With r²SCAN, we obtain for a (310) slab of spinel Lu2MgSe4 a surface formation energy of 0.7 J/m^2. Calculations on Y2O2(O2) [C2/m, monoclinic] with r²SCANh yield a calculated band-gap energy of 4.1 eV. Calculations on In3C2 [P321] with r²SCAN yield a net spin moment of 0.0 Bohr magnetons per atom. Calculations on Si5O6 [P-4m2] with r²SCAN+U yield an atomic volume of 19 Å^3/atom. With r²SCAN+rVV10, we obtain for MgRu2Te5 [Pmn21] a theoretical density of 7.28 g/cm^3, an energy relative to competing phases of 110 meV atom⁻¹ and a cohesive energy E_c of 3.92 eV/atom. With r²SCAN+rVV10, we obtain for HgTl2Te [P4/mmm, tetragonal] a net spin moment of 0.0 Bohr magnetons per atom. With r²SCAN, we obtain for sodium niobate [Cmcm, orthorhombic] a r2SCAN electronic dielectric constant of 4.71. Calculations on CuFeHf2O6 [P21/c] with r²SCAN+U yield a formation energy of -2.8 eV/atom. With r²SCAN, we obtain for TiMoN2 [P63/mmc, hexagonal] a rigidity modulus of 138 GPa and an elastic modulus of 363 GPa. Calculations on SnSi3 [C2] with r²SCAN yield a calculated band-gap energy of 0.2 eV. Calculations on Zr3TiB8 [Pmmm, orthorhombic] with r²SCAN yield a formation energy of -1.0 eV/atom. With r²SCAN, we obtain for Hf3Si5 [Cmcm, orthorhombic] (no spin) an atomic volume of 16 Å^3/atom. Calculations on Nb2ReCoB3 [Cmcm] with r²SCAN yield a theoretical density of 10.34 g/cm^3, a cohesive energy E_c of 6.84 eV/atom and a Fermi-level density of states of 0.427 per eV per atom. With r²SCAN+rVV10, we obtain for VSbP [I4/mmm, tetragonal] a calculated band-gap energy of 0.0 eV. Calculations on BaMn3S4 [Pma2, orthorhombic] with r²SCAN yield a max. atomic moment of 4.01 μ_B and a saturation magnetization of 0.00 T. Calculations on Mn3Si6O16 [P-1, triclinic] with r²SCAN+U+rVV10 yield a theoretical density of 3.14 g/cm^3. Calculations on NiScAlS4 [Pnma, orthorhombic] with HSE06+D3 yield a max. atomic moment of 1.56 μ_B, a saturation magnetization of 0.00 T and an energy advantage of parallel spin alignment over the best alternative arrangement of -2 meV per magnetic atom. With r²SCAN, we obtain for a (114) slab of Co5AlSi2 [Immm, orthorhombic] a vacuum work function of 4.8 eV. With r²SCAN, we obtain for NaIn3 [Pm-3m] a theoretical density of 6.10 g/cm^3, an energy relative to competing phases of 36 meV atom⁻¹, a cohesive energy E_c of 2.23 eV/atom and a Fermi-level density of states of 0.45 per eV per atom. Calculations on a (111) slab of ScTiCo6 [Fm-3m, cubic] with r²SCAN yield a surface formation energy of 2.1 J/m^2. Calculations on Ti2W2C3 [R-3m, rhombohedral] with r²SCAN yield an atomic volume of 11 Å^3/atom. With r²SCAN, we obtain for PbBi2MgO8 [P-421m, tetragonal] a calculated band-gap energy of 0.0 eV. Calculations on MnAl3 [P42/mnm] with r²SCAN yield a theoretical density of 3.47 g/cm^3, an energy relative to competing phases of 90 meV atom⁻¹, a cohesive energy E_c of 3.63 eV/atom and a Fermi-level density of states of 0.10 per eV per atom. Experimentally, MnAl3 (phase not stated) has a density of 3.896 g/cm³ (X-ray). With r²SCAN+U, we obtain for LiNiOF [Pmc21, orthorhombic] an atomic volume of 9 Å^3/atom. With r²SCAN+rVV10, we obtain for Mg4InPSe4 [P3m1, trigonal] a formation energy of -1.2 eV/atom. With r²SCAN, we obtain for the (101) surface of LiTaNb2N4 [Pnnm] a surface formation energy of 2.3 J/m^2. Calculations on BaCaPb2Sn2 [R-3m, rhombohedral] (start: HSE06) with G₀W₀@HSE06 with spin-orbit coupling yield a class margin from G₀W₀ quasiparticle energies of 0.53 eV, an E_inv (G0W0, negative for inverted bands) of -1.20 eV and a persistent inversion energy in the single-shot GW approximation of -0.53 eV. With r²SCAN, we obtain for Ba3TeS2 [Pnma, orthorhombic] a theoretical density of 4.56 g/cm^3, an energy relative to competing phases of 40 meV atom⁻¹ and a cohesive energy E_c of 4.66 eV/atom. With r²SCAN, we obtain for TiMo6Se8 [P-1, triclinic] a calculated band-gap energy of 0.1 eV. Calculations on InTiWN2 [P3m1, trigonal] with r²SCAN (remark: the magnetic order is undecided) yield a net spin moment of 0.0 Bohr magnetons per atom. Calculations on ErHfZnSi2 [Pmm2, orthorhombic] with r²SCAN yield a formation energy of -0.7 eV/atom. Calculations on VPd4Cu3 [Im-3m, cubic] with r²SCAN yield a max. atomic moment of 1.77 μ_B, a saturation magnetization of 0.00 T, a spin polarization ratio at the Fermi energy (absolute value) of 0.00 % and an energy advantage of parallel spin alignment over the best alternative arrangement of -24 meV per magnetic atom.